* Ba3Lu2O7 [I4/mmm]: DFT-PBEsol V/N 16.3 A^3/atom
* trigonal In₄NSb₃ [P3m1, no. 156]: SG4 V/N 29.3 A^3/atom
* monoclinic BaCu₂SnS₂Se₂ [C2, no. 5]: DFT-PBEsol effective mass of electrons 0.24 m0
* rhombohedral CdZn₄Se₃Te₂ [R3m, no. 160]: DFT-r2SCAN lowest optical-branch frequency at the BZ center (negative for an imaginary mode) 25.73 cm^-1
* tetragonal AgCu₅ [P4/mmm, no. 123]: DFT-PBEsol formation energy 0.05 eV per atom
* BaZn3In [I4mm]: HSEsol calculated energy band gap 0.00 eV
* rhombohedral MgAgI₃ [R3̄, no. 148]: PBEsol+D3(BJ) effective mass of electrons 0.24 m0
* rhombohedral CdMg₃O₄ [R3m, no. 160]: DFT-HSE06 effective mass of electrons 0.40 m0
* tetragonal SrCu₂O₂ [I4₁/amd, no. 141], -2% [001] uniaxial strain: B1WC calculated energy band gap 3.14 eV [measured: unstrained SrCu2O2 (I41/amd): band gap = 3.3 eV (298 K)]
* WRu2Zn [Fm-3m], at 2.5 GPa: DFT-PBEsol average DOS within approximately ±0.2 eV of the Fermi level 0.154 states/eV per atom, Fermi-surface average of vF 5.267 10⁵ m/s
* W5Ru3 [Cmmm]: DFT-PBEsol average DOS within approximately ±0.2 eV of the Fermi level 0.590 states/eV per atom, G_Hill 125.7 GPa, polycrystalline Young's modulus (Hill) 333.4 GPa, Poisson's ratio νH in the Hill approximation 0.326, longitudinal acoustic velocity (polycrystalline average) 5.355 km s⁻¹, transverse sound velocity vt of the polycrystalline aggregate 2.720 km s⁻¹
* orthorhombic V₃TiC₄ [Cmmm, no. 65]: MACE-MPA-0 (machine-learned potential) lowest optical-branch frequency at the BZ center (negative for an imaginary mode) 157.8 cm^-1
* tetragonal Zr₂MoAu [P4/mmm, no. 123], shear strain of +2.25% between the [100] and [001] directions: DFT-HSE06 (remark: without LO-TO splitting) highest-frequency Γ mode without LO–TO splitting 236 cm^-1
* rhombohedral MgS₂ [R3̄m, no. 166]: DFT-PBEsol (remark: doubtful: it relaxed to a cell whose proportions differ from the given one's by over 8%) Γ-point frequency of the computational cell's topmost phonon branch 508.9 cm^-1
* tetragonal MnOsAl [P4/nmm, no. 129]: DFT-r2SCAN average DOS within approximately ±0.2 eV of the Fermi level 0.826 states/eV per atom
* monoclinic Na₂In₄ICl₅ [C2/m, no. 12]: DFT-PBEsol effective mass of electrons 0.40 m0